Relaxed structures from a DFT study of an adatom of H on free-standing monolayer TiS3

They can include metastable forms and reference structures, such as a clean host or a free molecule. Learned potentials proposed many of the starting structures, and made any amorphous part.

A slab (HS144Ti48, net moment 1 μB), relaxed in HSE06:
193
Lattice="20.373 0 0 0 20.0266 0 0 0 22" pbc="T T F"
S 3.401 1.486 7.575
S 6.793 1.486 7.581
S 10.185 1.486 7.581
S 13.577 1.486 7.576
S 16.979 1.479 7.586
S 20.371 1.479 7.585
S -0.002 3.504 7.576
S 3.399 3.511 7.577
S 6.792 3.511 7.581
S 10.185 3.511 7.581
S 13.578 3.511 7.578
S 16.979 3.504 7.576
S 0 6.489 7.581
S 3.396 6.492 7.581
S 6.791 6.493 7.581
S 10.186 6.493 7.581
S 13.582 6.492 7.581
S 16.977 6.489 7.581
S 0 8.514 7.579
S 3.396 8.517 7.581
S 6.791 8.518 7.582
S 10.186 8.518 7.582
S 13.581 8.517 7.582
S 16.977 8.514 7.579
S -0.001 11.497 7.583
S 3.396 11.499 7.584
S 6.791 11.499 7.585
S 10.187 11.499 7.585
S 13.581 11.499 7.584
S 16.978 11.497 7.584
S -0.001 13.522 7.586
S 3.395 13.524 7.585
S 6.791 13.524 7.585
S 10.187 13.524 7.585
S 13.582 13.524 7.586
S 16.979 13.522 7.587
S 0.001 16.503 7.588
S 3.395 16.506 7.588
S 6.791 16.505 7.587
S 10.188 16.505 7.587
S 13.583 16.506 7.589
S 16.977 16.503 7.589
S -0.002 18.528 7.594
S 3.391 18.531 7.59
S 6.79 18.53 7.585
S 10.189 18.53 7.585
S 13.586 18.531 7.591
S 16.979 18.527 7.595
Ti 1.702 2.501 9.06
Ti 5.095 2.499 9.066
Ti 8.489 2.499 9.068
Ti 11.882 2.499 9.067
Ti 15.275 2.501 9.061
Ti 18.675 2.496 9.07
Ti 1.697 7.503 9.066
Ti 5.093 7.504 9.068
Ti 8.489 7.505 9.068
Ti 11.885 7.504 9.068
Ti 15.281 7.503 9.067
Ti 18.675 7.502 9.067
Ti 1.697 12.508 9.07
Ti 5.092 12.511 9.071
Ti 8.489 12.511 9.071
Ti 11.885 12.511 9.072
Ti 15.28 12.508 9.071
Ti 18.675 12.507 9.073
Ti 1.698 17.514 9.076
Ti 5.093 17.518 9.073
Ti 8.489 17.518 9.071
Ti 11.885 17.518 9.074
Ti 15.28 17.514 9.077
Ti 18.675 17.511 9.077
S 1.696 0.006 9.971
S 15.282 0.006 9.972
S 1.697 4.999 9.962
S 5.094 5.001 9.962
S 8.489 5.001 9.962
S 11.883 5.001 9.962
S 15.28 4.999 9.962
S 18.675 4.992 9.959
S 1.697 10.004 9.964
S 5.093 10.007 9.964
S 8.489 10.008 9.964
S 11.884 10.007 9.964
S 15.28 10.004 9.964
S 18.675 10.005 9.963
S 1.696 15.011 9.971
S 5.093 15.015 9.967
S 8.489 15.015 9.966
S 11.885 15.015 9.968
S 15.282 15.011 9.972
S 18.675 15.017 9.972
S 5.094 20.022 9.963
S 8.489 20.021 9.963
S 11.884 20.022 9.964
S 18.675 19.995 9.985
S 0.009 2.503 10.815
S 3.397 2.499 10.821
S 6.791 2.498 10.824
S 10.186 2.498 10.824
S 13.58 2.499 10.822
S 16.969 2.503 10.815
S 0 7.5 10.821
S 3.395 7.503 10.823
S 6.791 7.504 10.824
S 10.186 7.504 10.824
S 13.583 7.503 10.824
S 16.978 7.5 10.821
S 0.002 12.505 10.825
S 3.395 12.51 10.827
S 6.791 12.511 10.827
S 10.187 12.511 10.827
S 13.583 12.51 10.828
S 16.975 12.505 10.826
S 0.009 17.509 10.831
S 3.396 17.52 10.831
S 6.791 17.519 10.828
S 10.186 17.519 10.828
S 13.582 17.52 10.831
S 16.97 17.509 10.832
Ti 0.01 0.018 11.741
Ti 3.399 0 11.719
Ti 13.578 0 11.72
Ti 16.967 0.018 11.742
Ti 3.393 5.002 11.717
Ti 6.79 5.002 11.718
Ti 10.187 5.002 11.718
Ti 13.584 5.002 11.717
Ti 16.985 4.993 11.724
Ti 20.366 4.992 11.724
Ti 3.394 10.005 11.719
Ti 6.79 10.007 11.72
Ti 10.187 10.007 11.72
Ti 13.584 10.005 11.72
Ti 16.981 10.001 11.722
Ti 20.37 10.001 11.722
Ti 3.394 15.011 11.723
Ti 6.791 15.013 11.722
Ti 10.187 15.013 11.722
Ti 13.583 15.012 11.724
Ti 16.984 15.007 11.736
Ti 20.368 15.007 11.735
Ti 6.792 20.02 11.719
Ti 10.185 20.02 11.719
S 18.675 1.153 13.049
S 18.676 18.727 13.122
S 1.721 1.024 13.214
S 5.103 1.01 13.204
S 8.488 1.008 13.203
S 11.874 1.01 13.204
S 15.256 1.024 13.214
S 1.699 3.99 13.209
S 5.093 3.989 13.204
S 8.489 3.99 13.205
S 11.885 3.989 13.204
S 15.278 3.99 13.21
S 18.675 3.963 13.203
S 1.696 6.014 13.201
S 5.092 6.014 13.204
S 8.489 6.014 13.204
S 11.885 6.014 13.204
S 15.282 6.014 13.201
S 18.675 6.016 13.193
S 1.698 8.993 13.21
S 5.093 8.993 13.205
S 8.489 8.994 13.206
S 11.884 8.993 13.206
S 15.28 8.993 13.211
S 18.675 8.97 13.192
S 1.697 11.018 13.202
S 5.092 11.018 13.206
S 8.489 11.019 13.206
S 11.885 11.018 13.206
S 15.28 11.018 13.202
S 18.675 11.001 13.221
S 18.676 13.931 13.163
S 1.698 14.002 13.221
S 5.094 14.001 13.209
S 8.489 14.001 13.209
S 11.884 14.001 13.209
S 15.28 14.002 13.221
S 1.702 16.027 13.207
S 5.095 16.025 13.208
S 8.489 16.026 13.208
S 11.883 16.025 13.209
S 15.276 16.027 13.208
S 1.689 19.026 13.221
S 5.087 19.012 13.209
S 8.489 19.01 13.209
S 11.89 19.012 13.209
S 15.289 19.026 13.222
S 18.676 15.982 13.26
H 18.677 19.06 14.425

A slab (HS144Ti48, charge -1), relaxed in HSE06:
193
Lattice="20.373 0 0 0 20.0266 0 0 0 22" pbc="T T F"
S 0.012 1.467 7.232
S 3.42 1.501 7.198
S 6.805 1.48 7.219
S 10.188 1.48 7.219
S 13.573 1.501 7.198
S 16.981 1.467 7.232
S 0 3.493 7.237
S 3.412 3.527 7.219
S 6.804 3.506 7.215
S 10.189 3.506 7.215
S 13.581 3.527 7.219
S 16.993 3.493 7.237
S 0 16.488 7.243
S 3.41 16.456 7.224
S 6.803 16.475 7.217
S 10.19 16.475 7.217
S 13.583 16.456 7.224
S 16.993 16.488 7.243
S 0.012 18.514 7.239
S 3.417 18.481 7.205
S 6.803 18.502 7.221
S 10.19 18.502 7.221
S 13.576 18.481 7.205
S 16.981 18.514 7.239
S 0.003 6.473 7.273
S 3.395 6.484 7.26
S 6.795 6.482 7.252
S 10.198 6.482 7.251
S 13.598 6.484 7.259
S 16.99 6.473 7.273
S 0.002 8.499 7.277
S 3.392 8.509 7.267
S 6.795 8.508 7.251
S 10.198 8.508 7.251
S 13.601 8.509 7.267
S 16.991 8.499 7.277
S 0.002 11.483 7.278
S 3.392 11.474 7.268
S 6.795 11.475 7.253
S 10.198 11.475 7.253
S 13.602 11.474 7.268
S 16.991 11.483 7.278
S 0.003 13.508 7.276
S 3.394 13.499 7.262
S 6.795 13.5 7.253
S 10.198 13.5 7.253
S 13.599 13.499 7.262
S 16.99 13.508 7.276
Ti 1.73 2.498 8.699
Ti 5.116 2.497 8.707
Ti 8.497 2.49 8.712
Ti 11.877 2.497 8.707
Ti 15.263 2.498 8.699
Ti 18.683 2.462 8.729
Ti 5.099 7.493 8.743
Ti 8.497 7.493 8.738
Ti 11.894 7.493 8.743
Ti 5.099 12.49 8.745
Ti 8.497 12.489 8.739
Ti 11.894 12.49 8.745
Ti 1.728 17.485 8.706
Ti 5.115 17.485 8.71
Ti 8.497 17.492 8.713
Ti 11.878 17.485 8.71
Ti 15.265 17.485 8.706
Ti 18.683 17.519 8.733
Ti 1.701 7.486 8.761
Ti 15.292 7.486 8.76
Ti 18.683 7.481 8.768
Ti 1.701 12.496 8.763
Ti 15.293 12.496 8.763
Ti 18.683 12.5 8.77
S 1.831 20.007 9.501
S 15.162 20.007 9.501
S 1.704 4.977 9.633
S 5.104 4.992 9.622
S 8.497 4.991 9.618
S 11.889 4.992 9.621
S 15.289 4.977 9.633
S 18.683 4.956 9.648
S 5.097 9.991 9.643
S 8.497 9.991 9.637
S 11.896 9.991 9.643
S 1.702 15.004 9.638
S 5.103 14.99 9.625
S 8.497 14.991 9.621
S 11.89 14.99 9.625
S 15.291 15.004 9.638
S 5.123 20.004 9.588
S 8.497 20.004 9.595
S 11.87 20.004 9.588
S 1.698 9.99 9.656
S 15.295 9.99 9.656
S 18.683 9.99 9.661
S 18.683 15.024 9.652
S 18.683 20 9.655
S 0.026 2.451 10.478
S 3.419 2.484 10.464
S 6.803 2.486 10.469
S 10.191 2.486 10.469
S 13.574 2.484 10.464
S 16.967 2.452 10.478
S 0.003 7.471 10.523
S 3.405 7.485 10.504
S 6.8 7.49 10.495
S 10.193 7.49 10.495
S 13.588 7.485 10.504
S 16.99 7.471 10.523
S 0.003 12.508 10.525
S 3.405 12.496 10.506
S 6.8 12.491 10.496
S 10.193 12.491 10.496
S 13.589 12.496 10.506
S 16.99 12.508 10.525
S 0.023 17.531 10.488
S 3.419 17.498 10.469
S 6.803 17.496 10.471
S 10.191 17.496 10.471
S 13.574 17.498 10.469
S 16.971 17.531 10.488
Ti 0.258 20.003 11.192
Ti 16.734 20.003 11.192
Ti 0.013 4.946 11.399
Ti 16.98 4.946 11.398
Ti 3.412 4.976 11.381
Ti 6.803 4.984 11.376
Ti 10.19 4.984 11.376
Ti 13.581 4.976 11.381
Ti 0.007 9.989 11.414
Ti 3.404 9.99 11.402
Ti 6.8 9.991 11.393
Ti 10.193 9.991 11.393
Ti 13.589 9.99 11.402
Ti 16.986 9.989 11.414
Ti 0.011 15.031 11.405
Ti 3.41 15.005 11.385
Ti 6.802 14.998 11.378
Ti 10.191 14.998 11.378
Ti 13.583 15.005 11.385
Ti 16.982 15.031 11.405
Ti 3.478 20.004 11.357
Ti 6.815 20.004 11.358
Ti 10.179 20.004 11.358
Ti 13.515 20.004 11.357
S 18.683 0.029 12.672
S 1.715 0.991 12.817
S 15.278 0.991 12.817
S 18.683 3.845 12.822
S 18.683 16.123 12.836
S 1.711 18.994 12.822
S 15.282 18.994 12.822
S 5.121 0.992 12.861
S 8.497 0.991 12.856
S 11.872 0.992 12.861
S 1.717 3.954 12.887
S 5.108 3.962 12.862
S 8.497 3.965 12.861
S 11.885 3.962 12.862
S 15.276 3.954 12.887
S 18.683 5.874 12.945
S 1.71 5.98 12.869
S 5.104 5.988 12.873
S 8.497 5.992 12.87
S 11.889 5.988 12.873
S 15.283 5.98 12.869
S 1.709 8.977 12.898
S 5.105 8.977 12.886
S 8.497 8.977 12.881
S 11.888 8.977 12.886
S 15.284 8.977 12.897
S 18.683 8.972 12.898
S 1.709 11.003 12.897
S 5.104 11.003 12.886
S 8.497 11.004 12.881
S 11.889 11.003 12.886
S 15.284 11.003 12.897
S 18.683 11.001 12.903
S 1.71 14.001 12.876
S 5.104 13.993 12.875
S 8.497 13.99 12.872
S 11.889 13.993 12.875
S 15.283 14.001 12.876
S 18.683 14.093 12.942
S 1.718 16.027 12.89
S 5.108 16.019 12.865
S 8.497 16.016 12.863
S 11.885 16.019 12.865
S 15.275 16.026 12.89
S 5.12 18.991 12.862
S 8.497 18.992 12.857
S 11.873 18.991 12.862
S 18.683 0.14 14.726
H 18.676 1.485 14.802

A slab (HS144Ti48, charge +1), relaxed in rev-vdW-DF2:
193
Lattice="20.3789 0 0 0 19.9702 0 0 0 22" pbc="T T F"
S 3.415 1.503 7.315
S 0.002 1.466 7.358
S 6.804 1.471 7.354
S 10.191 1.465 7.364
S 13.583 1.463 7.37
S 16.974 1.461 7.359
S 6.795 3.528 7.352
S 10.187 3.521 7.363
S 13.582 3.518 7.377
S 16.968 3.517 7.385
S 20.355 3.521 7.353
S 3.4 3.558 7.356
S 3.393 6.47 7.371
S 6.792 6.461 7.377
S 10.19 6.456 7.38
S 13.587 6.453 7.384
S 16.983 6.454 7.384
S 20.376 6.454 7.388
S 3.391 8.524 7.387
S 6.793 8.516 7.376
S 10.193 8.511 7.38
S 13.589 8.508 7.388
S 16.98 8.509 7.394
S 20.371 8.509 7.386
S 3.391 11.443 7.387
S 6.792 11.443 7.382
S 10.193 11.441 7.386
S 13.591 11.444 7.391
S 16.984 11.445 7.397
S 20.375 11.442 7.399
S -0.002 13.496 7.392
S 3.395 13.498 7.386
S 6.795 13.498 7.383
S 10.194 13.496 7.384
S 13.592 13.5 7.394
S 16.986 13.5 7.399
S 3.391 16.416 7.38
S 6.795 16.427 7.366
S 10.192 16.427 7.373
S 13.595 16.435 7.393
S 16.968 16.43 7.4
S 20.373 16.425 7.392
S 3.387 18.47 7.362
S 6.786 18.484 7.362
S 10.188 18.484 7.364
S 13.593 18.49 7.399
S 16.967 18.488 7.4
S 20.371 18.481 7.379
Ti 1.714 2.521 8.831
Ti 5.109 2.508 8.848
Ti 8.494 2.497 8.86
Ti 11.881 2.492 8.867
Ti 15.276 2.487 8.876
Ti 18.667 2.476 8.86
Ti 1.696 7.486 8.881
Ti 5.095 7.489 8.875
Ti 8.492 7.486 8.876
Ti 11.888 7.481 8.882
Ti 15.284 7.476 8.888
Ti 18.677 7.477 8.889
Ti 1.697 12.471 8.89
Ti 5.096 12.47 8.882
Ti 8.493 12.47 8.881
Ti 11.889 12.469 8.886
Ti 15.285 12.47 8.895
Ti 18.68 12.47 8.898
Ti 1.697 17.455 8.873
Ti 5.102 17.454 8.864
Ti 8.49 17.46 8.864
Ti 11.877 17.458 8.874
Ti 15.275 17.463 8.909
Ti 18.666 17.461 8.871
S 1.813 0.016 9.641
S 5.096 19.966 9.734
S 8.476 19.962 9.747
S 15.272 0.008 9.778
S 1.694 4.984 9.766
S 5.097 4.989 9.762
S 8.491 4.986 9.765
S 11.886 4.982 9.772
S 15.285 4.974 9.78
S 18.676 4.966 9.778
S 1.695 9.976 9.785
S 5.094 9.979 9.779
S 8.492 9.977 9.777
S 11.889 9.975 9.781
S 15.285 9.973 9.787
S 18.68 9.973 9.79
S 1.692 14.976 9.787
S 5.094 14.968 9.773
S 8.491 14.969 9.771
S 11.889 14.968 9.781
S 15.286 14.974 9.798
S 18.681 14.973 9.798
S 18.657 19.927 9.758
S 11.864 19.961 9.752
S 3.398 2.493 10.624
S 6.786 2.488 10.638
S 10.177 2.487 10.646
S 20.375 2.483 10.627
S 3.399 17.468 10.649
S 6.792 17.466 10.648
S 13.572 2.484 10.654
S 16.979 2.457 10.661
S 3.395 7.479 10.656
S 6.791 7.482 10.655
S 10.186 7.479 10.658
S 13.584 7.473 10.665
S 16.98 7.467 10.669
S 20.377 7.471 10.665
S 0.004 12.474 10.675
S 3.399 12.475 10.665
S 6.795 12.474 10.661
S 10.19 12.473 10.663
S 13.586 12.471 10.671
S 16.983 12.469 10.677
S 10.182 17.467 10.653
S 13.573 17.465 10.665
S 17.005 17.468 10.701
S 20.357 17.49 10.685
Ti 0.203 19.966 11.283
Ti 13.531 0.007 11.531
Ti 3.396 4.985 11.542
Ti 6.791 4.987 11.544
Ti 10.183 4.985 11.548
Ti 3.458 19.944 11.519
Ti 6.802 19.953 11.531
Ti 10.168 19.964 11.538
Ti 13.578 4.98 11.555
Ti 16.979 4.965 11.562
Ti 20.375 4.976 11.556
Ti -0.001 9.97 11.568
Ti 3.397 9.975 11.56
Ti 6.794 9.976 11.557
Ti 10.189 9.975 11.559
Ti 13.584 9.97 11.564
Ti 16.981 9.966 11.569
Ti 0.01 14.961 11.575
Ti 3.407 14.967 11.557
Ti 6.8 14.966 11.551
Ti 10.189 14.967 11.556
Ti 13.582 14.965 11.568
Ti 16.982 14.957 11.58
Ti 16.924 19.904 11.553
S 18.77 0.857 12.918
S 1.757 1.023 12.948
S 5.135 1.022 13.016
S 8.505 1.022 13.034
S 11.893 1.026 13.046
S 15.264 3.928 13.04
S 5.084 3.956 13.042
S 8.478 3.955 13.045
S 1.707 6.009 13.039
S 5.097 6.011 13.041
S 8.491 6.011 13.046
S 11.888 6.01 13.05
S 5.112 16.001 13.047
S 8.44 18.935 13.045
S 11.814 18.941 13.041
S 15.128 18.901 13.005
S 1.54 18.952 12.988
S 15.322 0.979 13.083
S 18.672 3.925 13.061
S 1.691 3.954 13.055
S 11.871 3.955 13.052
S 15.291 5.984 13.071
S 18.688 5.984 13.059
S 1.701 8.945 13.064
S 5.096 8.949 13.058
S 8.489 8.947 13.056
S 11.883 8.946 13.061
S 15.279 8.93 13.054
S 18.68 8.935 13.064
S 1.701 11.001 13.061
S 5.096 11.004 13.056
S 8.492 11.003 13.057
S 11.887 11.001 13.058
S 15.284 10.985 13.075
S 18.681 10.99 13.072
S 1.704 13.941 13.065
S 5.094 13.945 13.058
S 8.484 13.942 13.054
S 11.875 13.941 13.062
S 15.272 13.921 13.059
S 18.682 13.935 13.075
S 1.723 15.997 13.066
S 8.5 15.998 13.052
S 11.893 15.997 13.061
S 15.296 15.977 13.092
S 18.692 15.989 13.073
S 5.037 18.935 13.059
S 18.336 18.975 13.751
H 17.427 19.386 14.685

A slab (HS240Ti80, charge +1), relaxed in r2SCAN+rVV10:
321
Lattice="27.2093 0 0 0 25.0337 0 0 0 22" pbc="T T F"
S 3.419 1.518 7.332
S 0.001 1.484 7.369
S 6.815 1.488 7.365
S 10.208 1.483 7.371
S 13.604 1.482 7.375
S 17.001 1.481 7.38
S 20.401 1.48 7.385
S 23.799 1.478 7.374
S 6.81 3.524 7.362
S 10.206 3.518 7.371
S 13.602 3.517 7.375
S 17.002 3.516 7.379
S 20.405 3.515 7.391
S 23.797 3.513 7.397
S 27.191 3.518 7.368
S 3.408 3.552 7.365
S 3.398 6.502 7.381
S 6.8 6.494 7.384
S 10.203 6.491 7.383
S 13.605 6.489 7.385
S 17.007 6.488 7.39
S 20.408 6.485 7.395
S 23.808 6.485 7.395
S 27.206 6.488 7.395
S 3.395 8.536 7.396
S 6.801 8.529 7.384
S 10.204 8.526 7.384
S 13.606 8.524 7.386
S 17.008 8.522 7.391
S 20.409 8.52 7.398
S 23.805 8.519 7.403
S 27.201 8.522 7.396
S -0.002 11.491 7.405
S 3.398 11.495 7.398
S 6.799 11.493 7.395
S 10.203 11.492 7.392
S 13.606 11.492 7.393
S 17.009 11.491 7.397
S 20.41 11.491 7.401
S 23.809 11.491 7.404
S 3.397 13.529 7.403
S 6.799 13.528 7.396
S 10.203 13.527 7.393
S 13.606 13.526 7.394
S 17.009 13.525 7.398
S 20.41 13.526 7.404
S 23.808 13.526 7.408
S 27.207 13.525 7.405
S 3.395 16.49 7.405
S 6.799 16.491 7.393
S 10.204 16.492 7.389
S 13.609 16.493 7.391
S 17.012 16.492 7.399
S 20.414 16.497 7.407
S 23.811 16.497 7.415
S 27.205 16.493 7.414
S -0.002 18.527 7.409
S 3.397 18.524 7.399
S 6.799 18.526 7.393
S 10.203 18.527 7.388
S 13.608 18.528 7.39
S 17.012 18.527 7.397
S 20.413 18.532 7.409
S 23.811 18.532 7.415
S 3.394 21.478 7.395
S 6.803 21.494 7.377
S 10.204 21.498 7.377
S 13.605 21.498 7.38
S 17.007 21.494 7.388
S 20.416 21.501 7.408
S 23.796 21.497 7.421
S 27.2 21.491 7.411
S 3.391 23.512 7.374
S 6.795 23.529 7.374
S 10.199 23.534 7.374
S 13.603 23.534 7.377
S 17.007 23.53 7.38
S 20.416 23.535 7.414
S 23.795 23.533 7.414
S 27.204 23.526 7.393
Ti 1.718 2.528 8.844
Ti 5.12 2.517 8.86
Ti 8.512 2.504 8.87
Ti 11.905 2.5 8.874
Ti 15.298 2.5 8.877
Ti 18.694 2.499 8.882
Ti 22.097 2.495 8.891
Ti 25.495 2.484 8.874
Ti 1.698 7.508 8.891
Ti 5.103 7.512 8.885
Ti 8.504 7.509 8.883
Ti 11.904 7.507 8.884
Ti 15.304 7.505 8.887
Ti 18.705 7.502 8.893
Ti 22.106 7.499 8.899
Ti 25.505 7.5 8.899
Ti 1.699 12.508 8.903
Ti 5.101 12.51 8.897
Ti 8.503 12.509 8.893
Ti 11.905 12.509 8.892
Ti 15.306 12.508 8.895
Ti 18.707 12.507 8.9
Ti 22.107 12.506 8.905
Ti 25.508 12.506 8.906
Ti 1.7 17.51 8.907
Ti 5.103 17.509 8.896
Ti 8.505 17.51 8.889
Ti 11.906 17.511 8.888
Ti 15.306 17.511 8.893
Ti 18.707 17.511 8.902
Ti 22.108 17.512 8.913
Ti 25.509 17.513 8.916
Ti 1.703 22.509 8.889
Ti 5.112 22.509 8.878
Ti 8.508 22.516 8.875
Ti 11.904 22.518 8.876
Ti 15.3 22.517 8.881
Ti 18.693 22.513 8.891
Ti 22.098 22.52 8.926
Ti 25.496 22.522 8.893
S 1.816 0.012 9.659
S 5.112 25.028 9.748
S 22.098 0.01 9.792
S 1.696 4.996 9.776
S 5.105 5.003 9.771
S 8.503 5 9.772
S 11.902 4.999 9.774
S 15.302 4.999 9.778
S 18.703 4.996 9.784
S 22.107 4.986 9.792
S 25.505 4.978 9.79
S 1.697 10.002 9.795
S 5.1 10.006 9.79
S 8.502 10.006 9.786
S 11.904 10.006 9.785
S 15.305 10.005 9.788
S 18.707 10.002 9.793
S 22.108 9.999 9.797
S 25.507 9.998 9.798
S 1.699 15.012 9.803
S 5.101 15.012 9.795
S 8.503 15.012 9.789
S 11.905 15.012 9.787
S 15.307 15.011 9.791
S 18.709 15.011 9.798
S 22.109 15.011 9.804
S 25.509 15.012 9.807
S 1.695 20.027 9.804
S 5.102 20.017 9.787
S 8.503 20.018 9.778
S 11.904 20.018 9.778
S 15.306 20.018 9.784
S 18.708 20.018 9.796
S 22.112 20.026 9.816
S 25.511 20.027 9.818
S 8.498 25.025 9.76
S 11.897 25.025 9.764
S 15.295 25.025 9.767
S 18.686 25.025 9.768
S 25.492 24.994 9.772
S 0 2.485 10.631
S 3.409 2.501 10.625
S 6.803 2.496 10.638
S 10.201 2.494 10.644
S 13.599 2.494 10.647
S 6.802 22.523 10.648
S 10.2 22.523 10.646
S 13.6 22.523 10.649
S 16.995 2.496 10.651
S 20.395 2.492 10.658
S 23.808 2.465 10.666
S -0.002 7.491 10.665
S 3.401 7.499 10.656
S 6.802 7.502 10.654
S 10.202 7.502 10.654
S 13.602 7.501 10.656
S 17.003 7.5 10.66
S 20.405 7.494 10.666
S 23.807 7.487 10.67
S 0 12.505 10.675
S 3.402 12.507 10.67
S 6.803 12.509 10.665
S 10.204 12.509 10.661
S 13.604 12.508 10.662
S 17.005 12.507 10.667
S 20.406 12.505 10.672
S 23.808 12.503 10.675
S 0.005 17.518 10.682
S 3.404 17.518 10.671
S 6.805 17.516 10.662
S 10.205 17.516 10.658
S 13.604 17.516 10.66
S 17.005 17.516 10.667
S 20.406 17.516 10.677
S 23.809 17.515 10.684
S 3.404 22.526 10.654
S 16.997 22.523 10.657
S 20.392 22.523 10.67
S 23.829 22.531 10.71
S 27.187 22.557 10.694
Ti 0.199 0.009 11.294
Ti 16.975 0.002 11.543
Ti 20.346 0.015 11.535
Ti 3.405 5.001 11.541
Ti 6.806 5.001 11.542
Ti 10.203 5 11.543
Ti 13.6 5.001 11.546
Ti 10.208 20.016 11.547
Ti 3.469 25.011 11.521
Ti 6.824 25.015 11.531
Ti 10.206 25.022 11.535
Ti 13.593 25.027 11.539
Ti -0.002 4.994 11.557
Ti 16.997 5.002 11.55
Ti 20.398 4.997 11.556
Ti 23.805 4.982 11.563
Ti -0.001 9.999 11.567
Ti 3.402 10.003 11.561
Ti 6.804 10.005 11.557
Ti 10.204 10.005 11.554
Ti 13.603 10.005 11.555
Ti 17.003 10.004 11.559
Ti 20.404 10 11.564
Ti 23.806 9.996 11.567
Ti 0.001 15.005 11.575
Ti 3.404 15.008 11.568
Ti 6.806 15.01 11.561
Ti 10.205 15.011 11.557
Ti 13.604 15.01 11.558
Ti 17.004 15.009 11.563
Ti 20.405 15.006 11.57
Ti 23.807 15.004 11.575
Ti 0.009 20.006 11.583
Ti 3.413 20.014 11.562
Ti 6.812 20.014 11.551
Ti 13.603 20.017 11.55
Ti 16.999 20.018 11.559
Ti 20.399 20.015 11.573
Ti 23.807 20.005 11.588
Ti 23.746 24.974 11.552
S 25.591 0.836 12.943
S 1.767 1.019 12.952
S 5.147 1.012 13.016
S 8.519 1.009 13.028
S 11.906 1.009 13.037
S 15.3 1.013 13.047
S 5.096 3.98 13.041
S 8.497 3.98 13.042
S 11.897 3.98 13.044
S 15.295 3.981 13.047
S 22.088 3.958 13.045
S 1.711 6.015 13.04
S 5.106 6.015 13.042
S 8.504 6.015 13.044
S 11.902 6.015 13.046
S 8.513 21.037 13.047
S 11.907 21.037 13.048
S 1.551 24.031 12.99
S 8.48 24.007 13.043
S 11.881 24.007 13.039
S 15.271 24.011 13.04
S 18.643 24.018 13.038
S 21.957 23.981 13.001
S 18.705 1.019 13.057
S 22.151 0.973 13.091
S 1.695 3.98 13.055
S 18.691 3.981 13.053
S 25.502 3.951 13.057
S 15.301 6.016 13.051
S 18.704 6.016 13.054
S 22.113 5.994 13.07
S 25.516 5.988 13.063
S 1.702 8.983 13.065
S 5.104 8.985 13.058
S 8.504 8.986 13.054
S 11.902 8.986 13.054
S 15.301 8.986 13.057
S 18.701 8.984 13.062
S 22.103 8.974 13.06
S 25.507 8.973 13.062
S 1.701 11.018 13.062
S 5.103 11.02 13.059
S 8.503 11.021 13.056
S 11.903 11.021 13.056
S 15.303 11.021 13.058
S 18.704 11.019 13.061
S 22.107 11.008 13.072
S 25.509 11.008 13.072
S 1.705 13.99 13.072
S 5.106 13.993 13.065
S 8.506 13.994 13.059
S 11.904 13.994 13.058
S 15.302 13.993 13.061
S 18.702 13.991 13.068
S 22.104 13.982 13.067
S 25.509 13.981 13.07
S 1.705 16.025 13.07
S 5.106 16.028 13.063
S 8.506 16.029 13.059
S 11.905 16.029 13.057
S 15.304 16.028 13.061
S 18.704 16.026 13.066
S 22.107 16.017 13.078
S 25.51 16.016 13.08
S 1.709 19.002 13.074
S 5.106 19.003 13.062
S 8.504 19.002 13.052
S 11.9 19.002 13.05
S 15.296 19.002 13.055
S 18.692 19.001 13.066
S 22.094 18.985 13.07
S 25.51 18.984 13.079
S 1.725 21.037 13.07
S 5.12 21.038 13.05
S 15.304 21.037 13.055
S 18.707 21.037 13.067
S 22.118 21.02 13.096
S 25.522 21.017 13.089
S 5.059 24.009 13.058
S 25.167 24.03 13.757
H 24.247 24.424 14.668
